First-principles data

Mo₂Tb₂C₃ (C2/m); r2SCAN; B_0: 165 GPa
Ca4Fe3CrO10 (P21/c); r²SCAN+U; B_0: 141 GPa
La4CoCu3 (Pmm2); r²SCAN+rVV10; B_0: 50 GPa
Sc₄AsS₃ (R-3m); r2SCAN; B_0: 100 GPa
MoTi₃B₄ (Pm); r2SCAN; B_0: 243 GPa
ThNI (R-3m); r²SCAN+D4; B_0: 39 GPa
Sn₂Rh₂Sr₃ (Pbcm); r2SCAN; B_0: 55 GPa
FeAsO₄ (Pnma); r²SCAN+U; B_0: 94 GPa
SnHgAg₂S₄ (Pmn2₁); r²SCAN+rVV10; B_0: 59 GPa
FeGa (R-3m); r2SCAN; B_0: 129 GPa
CoBi₁₅Y₁₆O₄₈ (P1); r2SCAN; B_0: 50 GPa
La2Pt3Ge (Pmm2); r²SCAN+rVV10; B_0: 112 GPa